| Compound | Symmetry | Method | Remark | Result |
|---|---|---|---|---|
| Ga2Co3Ge | Cmmm | r²SCAN | - | maximum atomic magnetic moment μ_max 0.76 Bohr magnetons; Js 0.32 T; magnitude of the spin polarization at the Fermi level 24 %; energy change from FM to the most stable non-FM ordering 18 meV per magnetic atom |
| Fe2MnNi3O8 | Imma | r2SCAN+U | - | maximum atomic magnetic moment μ_max 3.69 Bohr magnetons; Js 0.00 T; energy change from FM to the most stable non-FM ordering -128 meV per magnetic atom |
| SnNi2O5 | P-1 | r2SCAN+U+rVV10 | the magnetic order is undecided | maximum atomic magnetic moment μ_max 1.64 Bohr magnetons; Js 0.42 T; magnitude of the spin polarization at the Fermi level 100 %; energy change from FM to the most stable non-FM ordering 1 meV per magnetic atom |
| HfCu2O4 | P-1 | r²SCAN | - | maximum atomic magnetic moment μ_max 0.64 Bohr magnetons; Js 0.00 T; energy change from FM to the most stable non-FM ordering -51 meV per magnetic atom |